Simulation summary

Calculations on the (100) face of Mg3HgSe4 (P-43m) with r2SCAN+rVV10 yield a surface energy of 0.6 J/m².
Calculations on the (110) face of monoclinic LiVO3 (C2/c) with r2SCAN+rVV10 yield a surface energy of 0.5 J/m².
With r2SCAN, we obtain for the (102) face of AgBe2AlTe4 (I-42m) a surface energy of 0.3 J/m².
With r2SCAN, we obtain for the (100) face of Hg2As3P (C2) a surface energy of 0.5 J/m².
With r2SCAN, we obtain for the (011) surface of GeSiSe3 (Imma) (remark: perhaps lowered by a distortion) a surface energy of 0.0 J/m².
With r2SCAN+rVV10, we obtain for the (0001) face of hexagonal TaSi2 a surface energy of 2.8 J/m².
Calculations on the (112) surface of Ga2Ge2Se (I41/amd) with r2SCAN yield a surface energy of 0.7 J/m².
With r2SCAN+rVV10, we obtain for the (111) face of Cs3Au7 (Cmmm) a surface energy of 0.6 J/m².
With r2SCAN, we obtain for the (131) surface of Sc4SbS2 (Cmcm) a surface energy of 1.0 J/m².
Calculations on the (130) face of CsFeAlH6 (C2/m) (no spin) with r2SCAN+rVV10 yield a surface energy of 0.3 J/m².
Calculations on the (001) face of Cs5SiBiAs2 (Pnma) with r2SCAN yield a surface energy of 0.1 J/m².
Calculations on the (111) surface of ScRu2Sb (Fm-3m) with PBEsol yield a surface energy of 2.4 J/m².
With r2SCAN+rVV10, we obtain for the (011) face of Zn4In2As3I5 (Amm2) (remark: may be polar) a surface energy of 0.4 J/m².
With r2SCAN+rVV10, we obtain for the (101) face of KAl2GeAs (P2_1/c) a surface energy of 0.6 J/m².
Calculations on the (11-21) surface of RbGa5SnP6 (P3m1) with r2SCAN (remark: may be polar) yield a surface energy of 0.8 J/m².
With r2SCAN, we obtain for the (10-10) face of Sc6Os6Ge3SiB2 (P-6) a surface energy of 2.2 J/m².
With PBEsol, we obtain for the (01-11) face of CuPdTe2 (P-3m1) a surface energy of 0.4 J/m².
Calculations on the (30-31) face of Hf3Cu4Si2 (P-62m) with r2SCAN yield a surface energy of 2.2 J/m².
Calculations on the (010) face of Tl2PtAs4Se8 (P-1) with r2SCAN+rVV10 yield a surface energy of 0.3 J/m².
Calculations on the (0001) face of Sc2PdB3C3Bi (R3) with r2SCAN yield a surface energy of 1.5 J/m².
With r2SCAN, we obtain for the (101) face of AcHO (P4/nmm) a surface energy of 0.7 J/m².
With r2SCAN+rVV10, we obtain for the (40-1) face of YC (C2/m) a surface energy of 1.5 J/m².
With r2SCAN, we obtain for the (001) face of Mn2FeGa (Imm2) a surface energy of 1.8 J/m².
With r2SCAN, we obtain for the (113) face of Mg4Zr13O30 (P-1) (remark: perhaps lowered by a distortion) a surface energy of 0.9 J/m².
With r2SCAN, we obtain for the (110) face of Sc6RhN4 (I4/mmm) a surface energy of 1.3 J/m².
Calculations on the (100) surface of CaAuGa (Pnma) with r2SCAN yield a surface energy of 1.0 J/m².
With r2SCAN, we obtain for the (001) face of Fe9Al3S16 (P-4m2) a surface energy of 0.5 J/m².
Calculations on the (11-22) surface of BaRu2O6 (P-31m) with r2SCAN yield a surface energy of 0.8 J/m².
Calculations on the (20-21) face of Ta2CP (P6_3/mmc) with r2SCAN yield a surface energy of 2.1 J/m².
Calculations on the (10-12) face of BiCu2BS4 (P3_121) with r2SCAN yield a surface energy of 0.3 J/m².
Calculations on the (100) face of ZnAs2 (I4_122) with r2SCAN yield a surface energy of 0.6 J/m².
With r2SCAN, we obtain for the (01-11) face of Y2Cu3Zn14 (R-3m) a surface energy of 1.4 J/m².